ωB97M-V//ωB97X-D3(BJ) run on gaseous Nb(OEt)2, name: diethoxoniobium finished: ground-state multiplicity = 4